According to r²SCAN+SOC, Al3CuRu2(100) (P4/nmm) (6.3 Å thick film) has a surface energy of 2.0 J/m2.

According to vdW-DF-cx, Si substituting for Ge in YPt2Ge (Pnma) (1 in 8) (remark: doubtful: it includes the strain energy of another functional's geometry) has a substitution energy of -0.7 eV.

At the PET-OMat-S (machine-learned potential) level, Cu4Ni (I4/m) shows a volume of 12 Å³/atom.

At the DFT-PBEsol level, Ir_Zn (q = 0) in Zn4IrY (F-43m) (24-atom supercell, elemental reference states) shows a defect formation energy of 1.0 eV.

At the DFT-PBEsol level, Bi2AgS3F(010) (P21/m) (5.9 Å thick film) shows an electron affinity of 4.2 eV.

According to DFT-PBEsol, Hg2CdS3(100) (Imm2) (4.1 Å thick film) has an ionization energy of 5.6 eV.

At the SG4 level, Al3CuAg3(110) (I4mm) (10.5 Å thick film) (remark: doubtful: it includes the strain energy of another functional's geometry) shows a surface energy of 1.1 J/m2.

At the MS1 level, GaInYLa (P4mm) shows a density of states within about 0.4 eV of the Fermi level of 0.591 states/eV per atom.